DFT results

At the r2SCAN+rVV10 with HSE06 band edges level, a Se vacancy defect (VSe) in InSbSe [Pm, #6] (site 1b, x/a = 0.08, y/b = 0.5, z/c = 0.81) shows a no. of unpaired e⁻ (charge 0) of 0.00 and a no. of unpaired e⁻ (charge -1) of 1.
According to r2SCAN with HSE06 band edges, a F dopant on an O site (FO) in anhydrous sodium thiosulfate [P2<sub>1</sub>/c, #14] (4e site (0.16, 0.7, 0.12)) has a no. of unpaired e⁻ (charge +1) of 0.00, a no. of unpaired e⁻ (charge 0) of 1 and a no. of unpaired e⁻ (charge -1) of 0.00.